DFT results

HSEsol predicts that In7P5As2 (space group C2) (C2 chemical order, 52% hetero-pairs) has a theoretical smallest direct gap of 0.963 eV.